| Compound | Symmetry | Case | Theory | Theoretical smallest direct gap [eV] |
|---|---|---|---|---|
| cubic barium hexafluorostannate | Fm3̄m | -1.6% isotropic strain within the (111) plane | DFT-LDA | 5.710 |